Computed values

At the DFT-PBEsol level, a nitrogen-for-oxygen substitution (N_O) (next to 1 Hf and 2 Zr) in hafnium zirconium titanium oxide (HfZr₂TiO₈) in C222 (4.17% N) shows a net spin moment of the cell of 1 μB and a largest spin moment on one atom of 0.472 μB.

According to WC, a phosphorus-for-silicon substitution (P_Si) (site 3 of 3) in Ge1 Si3 in P6̄m2 (16.7% P) (remark: doubtful) has a net spin moment of the cell of 0.001 μB and a largest spin moment on one atom of 0.000 μB.